Q: What does MACE-MPA-0 (machine-learned potential) give for a neutral Ti monovacancy (site 2 of 2) in a sheet of BrClN2Ti2 (supercell size: 24 atoms, reference: pure elements)?
A: The formation enthalpy is 8.06 eV.

Q: What does PET-MAD-S 1.6+D3(BJ) (machine-learned potential) give for neutral antisite Al on the Ga sublattice in AlGaSb2 (R3m) (supercell size: 28 atoms, reference: pure elements)?
A: The formation enthalpy is -0.01 eV.

Q: What does SevenNet-0 (machine-learned potential) give for a neutral O monovacancy (site 2 of 2) in insoluble anhydrite (calcium sulfate) (supercell size: 36 atoms, reference: pure elements)?
A: The formation enthalpy is 3.01 eV.

Task: estimate the MACE-MPA-0 (machine-learned potential) result for a neutral Hg monovacancy in Hg2MgN2 (P-3m1) (supercell size: 35 atoms, reference: pure elements).
Answer: formation enthalpy 0.88 eV

Task: estimate the RPBE result for neutral antisite Cl on the Ge sublattice in ClGe2PZr2 (P4mm) (supercell size: 24 atoms, reference: pure elements) (remark: doubtful: it includes the strain energy of another functional's geometry).
Answer: formation enthalpy 1.45 eV

Task: estimate the SevenNet-0+D3(BJ) (machine-learned potential) result for a neutral Ga-on-B antisite in GaBSb2 (P-4m2) (64-atom cell, from the pure elements).
Answer: formation enthalpy -0.68 eV

Task: estimate the revTPSS result for a neutral Se interstitial in bismuth oxyselenide (I4/mmm) (supercell size: 25 atoms, reference: pure elements) (remark: doubtful: it includes the strain energy of another functional's geometry).
Answer: formation enthalpy 2.77 eV

Q: What does LDA give for the neutral Li interstitial in GeSi5 (C2/m) (Ge-rich environment, 36 atoms per supercell)?
A: The formation enthalpy is 0.01 eV.

Q: What does r²SCAN give for a neutral Ga monovacancy in gallium antimonide (Sb-rich environment, 32 atoms per supercell) (remark: doubtful)?
A: The formation enthalpy is 1.46 eV.

Task: estimate the MACE-MPA-0 (machine-learned potential) result for neutral antisite Pt on the Ni sublattice (site 3 of 3) in Ni3PtSi4 (Pm) (supercell size: 32 atoms, reference: pure elements).
Answer: formation enthalpy -0.35 eV

Q: What does GGA-PBEsol give for a neutral In interstitial in InGa3Sb4 (P-43m) (32-atom cell, from the pure elements) (remark: doubtful)?
A: The formation enthalpy is 1.52 eV.

Task: estimate the SevenNet-l3i5 (machine-learned potential) result for a neutral Ta monovacancy in NNbTa (P4/nmm) (supercell size: 24 atoms, reference: pure elements) (remark: doubtful: it relaxed to a cell whose proportions differ from the given one's by over 8%).
Answer: formation enthalpy 2.08 eV